Computed values

Compound	Symmetry	System	Theory	Remark	Excess energy per unit surface area vs. the bulk and free H2 molecules [J m-2]
(010)-oriented ordered Sn0.5Ge0.25Si0.25 surface	Ama2	H-terminated 12.1 Å slab	optB88-vdW	doubtful: it includes the strain energy of another functional's geometry	0.594
(100)-oriented ordered Ge0.8Si0.2 surface	C2/m	H-terminated 11.5 Å slab	PET-OMat-S (machine-learned potential)	-	0.353
(100)-oriented ST12 Ge surface	-	H-terminated 5.9 Å slab	rMS-RPBEl	doubtful: it includes the strain energy of another functional's geometry	0.381
(010)-oriented Si surface	P2_1/m	H-terminated 7.7 Å slab	PBEsol	-	0.135
SnGe	Pmma	(001) surface, 6.2 Å film, hydrogen-capped	PET-OMat-S (machine-learned potential)	-	0.676
(100)-oriented Si3Ge2Sn surface	I-4m2	H-terminated 6.0 Å slab	MACE-MPA-0 (machine-learned potential)	-	0.143
(100)-oriented Ge2Si surface	C2	H-terminated 8.3 Å slab	SG4	doubtful: it includes the strain energy of another functional's geometry	0.579
(110)-oriented SnGe2 surface	Imma	H-terminated 8.0 Å slab	vdW-DF3-opt2	doubtful: it includes the strain energy of another functional's geometry	0.507
(10-11)-oriented Ge5Si surface	P-62m	H-terminated 8.8 Å slab	SCAN	doubtful: it includes the strain energy of another functional's geometry	0.410
(10-10)-oriented ordered Si0.5Sn0.5 surface	P-3m1	H-terminated 14.7 Å slab	SevenNet-l3i5 (machine-learned potential)	-	0.458
(010)-oriented SnGe4Si surface	Cm	H-terminated 6.1 Å slab	PBEsol	-	0.306
(010)-oriented ordered Si0.5Ge0.25Sn0.25 surface	Fmm2	H-terminated 4.8 Å slab	PET-OMAD-S (machine-learned potential)	-	0.235